Simulation summary

DFT (r2SCAN) predicts that Cu2O(SeO3) (C2/m) has a ΔH_f of -0.72 eV/atom.